Simulation summary

Crystal	Space group	Case	Functional	Remark	Surface energy γ [J/m²]
TiVZn4	P4/mmm	(110) slab, thickness t = 3.8 Å	HSE06	doubtful: it includes the strain energy of another functional's geometry	1.3
SrZrPI	R3m	(11-20) slab, thickness t = 4.0 Å	HSE12	doubtful: it includes the strain energy of another functional's geometry	0.6